Simulation summary

crystal, symmetry, case, theory, result
orthorhombic NbTi₂Si, Cmcm, (001) face, DFT-r2SCAN, surface formation energy 2.5 J/m²
tetragonal CuPS₃, P4₂/mnm, -, r2SCAN+rVV10, calculated density 3.11 g/cc; formation energy with respect to competing phases -6 meV atom⁻¹; cohesive energy 3.69 eV/atom